First-principles data

Q: What does r2SCAN+rVV10 give for GeSiS4 [I-4]?
A: The bulk modulus is 30 GPa.

Task: estimate the G0W0 from PBEsol result for L12 SnPd3 [Pm-3m, #221] (start: PBEsol).
Answer: lifetime of electrons at 2 eV by G0W0 from PBEsol 13.3 fs, inelastic mean free path of electrons at 2 eV by G0W0 from PBEsol 13.5 nm, lifetime of holes at 2 eV by G0W0 from PBEsol 4.2 fs, inelastic mean free path of holes at 2 eV by G0W0 from PBEsol 0.9 nm and inelastic mean free path of electrons at 5 eV by G0W0 from PBEsol 2.5 nm

Q: What does r²SCAN give for a (011)-oriented surface of Sc6CAs2 [P21/c, #14]?
A: The surface energy is 1.18 J/m².

Task: estimate the r²SCAN result for Ag2GeTeS2 [Cc].
Answer: bulk modulus 49 GPa